Calculated properties

formula & case & theory & remark & result \\
\hline
gas-phase reaction Ru(EtCp)Et(CO)2 → Ru(EtCp)H(CO)2 + C2H4 & - & CCSD(T)//PBE0-D3(BJ) & not checked against measurements & one-step enthalpic barrier at 298 K 196.4 kJ/mol \\
vapor-phase oxidative addition (OA) step Mo(CO)5 + CH3OH → MoH(CH3O)(CO)5 & - & ωB97M-V//ωB97X-D3(BJ) & this method missed its lab check on activation energies & ΔH‡ (298 K, singlet path, vs. separated reactants) 93.3 kJ/mol \\
silylation channel of the gas-phase MoO2F2 + SiH4 reaction leading to MoO2(SiH3)F + HF & - & PW6B95-D3(BJ)//ωB97X-D3(BJ) & not checked against measurements & ΔH‡ (298 K, singlet path, vs. separated reactants) 162.2 kJ/mol \\
gas-phase reaction SiH(NMe2)3 + NH3 → Si(NH2)(NMe2)3 + H2 & - & ωB97M(2)//PBE0-D3(BJ) & not checked against measurements; the barrier from the reactants' complex may be much higher & enthalpy of activation at 298 K (one step, relative to separated reactants) 171.7 kJ/mol \\
gas-phase reaction NiCp2 + NH3 → NiCp(NH2) + CpH & - & ωB97M-V//PBE0-D3(BJ) & not checked against measurements; the barrier from the reactants' complex may be much higher & enthalpy of activation at 298 K (one step, relative to separated reactants) 137.2 kJ/mol; apparent Gibbs free energy barrier of the single step at 298 K and 1 bar, relative to infinitely separated reactants 174 kJ/mol; apparent Gibbs free energy barrier of the single step at 500 K and 1 bar, relative to infinitely separated reactants 202 kJ/mol; apparent Gibbs free energy barrier of the single step at 700 K and 1 bar, relative to infinitely separated reactants 229 kJ/mol \\
the gas-phase silylation MoCl4 + SiHCl3 → Mo(SiCl3)Cl3 + HCl & - & ωB97M-V//ωB97X-D3(BJ) (ωB97X-V for some structures) & not checked against measurements & activation enthalpy at 298 K relative to the separated reactants on the triplet surface 159.0 kJ/mol \\
gas-phase reaction Al(CH3CH(CH3)O)(CH3)2 + SiCl(OSiH3)3 → Al(CH3)2Cl + Si(OSiH3)3(OCH(CH3)2) & second reactant: a molecular model of a chloride; surface modeled: silica & PBE0-D3(BJ)//ωB97X-D3(BJ) & not checked against measurements & ΔH‡ (298 K, singlet path, vs. separated reactants) -33.0 kJ/mol \\
gas-phase reaction YCp3 + H2O → YCp2(OH) + CpH & - & ωB97M-V//PBE0-D3(BJ) & not checked against measurements; the saddle lies below the separated products; the barrier from the reactants' complex may be much higher & enthalpy of activation at 298 K (one step, relative to separated reactants) 15.5 kJ/mol; apparent Gibbs free energy barrier of the single step at 298 K and 1 bar, relative to infinitely separated reactants 55 kJ/mol; apparent Gibbs free energy barrier of the single step at 500 K and 1 bar, relative to infinitely separated reactants 84 kJ/mol; apparent Gibbs free energy barrier of the single step at 700 K and 1 bar, relative to infinitely separated reactants 112 kJ/mol \\
the gas-phase protolysis TiF4 + H2O2 → Ti(OOH)F3 + HF & - & r2SCAN-D4//ωB97X-D3(BJ) & the same calculation in ωB97M-V missed its lab check on activation energies; the saddle lies below the separated products & ΔH‡ (298 K, singlet path, vs. separated reactants) 5.0 kJ/mol \\
gas-phase oxidative addition MoCp2 + SiH4 → MoH(SiH3)Cp2 & - & PW6B95-D3(BJ)//ωB97X-D3(BJ) & the same calculation in ωB97M-V missed its lab check on activation energies; spin-contaminated & ΔH‡ (298 K, singlet path, vs. separated reactants) 24.8 kJ/mol \\
gas-phase reaction TaCl4(OEt) → TaHCl4 + MeCHO & - & CCSD(T)//PBE0-D3(BJ) & not checked against measurements; the saddle lies below the separated products & one-step enthalpic barrier at 298 K 186.2 kJ/mol \\
gas-phase reaction ZrH4 + H2O → ZrH3(OH) + H2 & - & r2SCAN-D4//PBE0-D3(BJ) & not checked against measurements; the reactants first form a complex; the barrier from the reactants' complex may be much higher & enthalpy of activation at 298 K (one step, relative to separated reactants) -73.3 kJ/mol \\
gas-phase reaction Zr(NMe2)3(OMe) → ZrH(NMe2)3 + HCHO & - & PBE0-D3(BJ) & not checked against measurements; the saddle lies below the separated products & one-step enthalpic barrier at 298 K 239.0 kJ/mol; Δ‡S (one step, 298 K, 1 bar) -12 J/(mol K) \\
the gas-phase silylation Mo((CH3)3CN)2(N(CH3)2)2 + Si2H6 → Mo((CH3)3CN)2(N(CH3)2)(SiH3) + SiH3N(CH3)2 & - & PBE0-D3(BJ)//ωB97X-D3(BJ) & not checked against measurements & ΔH‡ (298 K, singlet path, vs. separated reactants) 57.7 kJ/mol \\
gas-phase reaction TaF4(OEt) → TaHF4 + MeCHO & - & PBE0-D3(BJ) & not checked against measurements; the saddle lies below the separated products & one-step enthalpic barrier at 298 K 191.6 kJ/mol; Δ‡S (one step, 298 K, 1 bar) -11 J/(mol K) \\
the gas-phase reaction cyclo[CH(SiI3)CHCHCHCH] → cyclo[C(SiI2)CHCHCHCH] + HI & - & r2SCAN-D4//PBE0-D3(BJ) & the same calculation in ωB97M-V missed its lab check on main-group barriers; the saddle lies below the separated products & enthalpy barrier at 298 K for one step 241.1 kJ/mol \\
gas-phase abstraction reaction of WBr5 with CH3 to give WBr4 and CH3Br & - & ωB97M-V//ωB97X-D3(BJ) & this method missed its lab check on activation energies; strong spin-orbit coupling is left out & activation enthalpy at 298 K relative to the separated reactants on the triplet surface 2.2 kJ/mol \\
the gas-phase reaction BHBr2 → BBr + HBr & - & CCSD(T)//ωB97M-V & the same calculation in ωB97M-V missed its lab check on main-group barriers; the saddle lies below the separated products & enthalpy barrier at 298 K for one step 327.9 kJ/mol \\
SiH3 + HCl abstraction channel of the gas-phase H + SiH3Cl reaction & - & CCSD(T)//ωB97X-D3(BJ) & the same calculation in ωB97M-V missed its lab check on activation energies; a lower saddle may exist & 298 K activation enthalpy for the doublet channel measured from the separated-reactant asymptote 82.2 kJ/mol \\
gas-phase reaction SiMe3(NHiPr) → SiHMe3 + HN=CMe2 & - & r2SCAN-D4//PBE0-D3(BJ) & not checked against measurements & one-step enthalpic barrier at 298 K 296.8 kJ/mol \\
gas-phase reaction AsH2(NCO) → AsH + HNCO & - & ωB97M-V//PBE0-D3(BJ) & not checked against measurements; the products need a change of spin & one-step enthalpic barrier at 298 K 214.3 kJ/mol; ΔG^‡ for one step at 298 K, 1 bar 214 kJ/mol; ΔG^‡ for one step at 500 K, 1 bar 213 kJ/mol; ΔG^‡ for one step at 700 K, 1 bar 212 kJ/mol \\
gas-phase reaction Al(CH3CH(CH2)CH3)2(acac) → AlH(CH3CH(CH2)CH3)(acac) + CH3C(CH2)CH3 & acac: acetylacetonate & r2SCAN+rVV10//PBE0-D3(BJ) & the same calculation in ωB97M-V missed its lab check on main-group barriers & enthalpy barrier at 298 K for one step 183.6 kJ/mol \\
gas-phase abstraction Ru(cymene)(tmm) + H → Ru(cyclo[C(CH(CH3)2)CHCHC(CH2)CHCH])(tmm) + H2 & cymene: p-cymene, tmm: trimethylenemethane & ωB97M-V//ωB97X-D3(BJ) & this method missed its lab check on activation energies & 298 K activation enthalpy for the doublet channel measured from the separated-reactant asymptote 27.2 kJ/mol \\
gas-phase ligand exchange Pt(CH3)2(cod) + BH3 → PtH(CH3)(cod) + BH2CH3 & cod: 1,5-cyclooctadiene & PBE0-D3(BJ)//ωB97X-D3(BJ) & not checked against measurements & ΔH‡ (298 K, singlet path, vs. separated reactants) -22.3 kJ/mol \\